First-principles data

Formula	System	Method	Remark	Nearest-neighbour C_ads–Ru_surf distance [angstrom]	max. C-C bond length (adsorbate) [angstrom]	r(C–H) within the adsorbate [angstrom]
CH3C(C)CH(ads) on N-precovered Ru(0001) with an N areal density of 3.9 × 10^14 cm⁻²	cell cross-section 1.02 nm^2	rev-vdW-DF2	the layer rearranges into a higher form than its reference, and a lower one may exist; the search may have missed a lower arrangement of the layer	1.96	1.50	1.10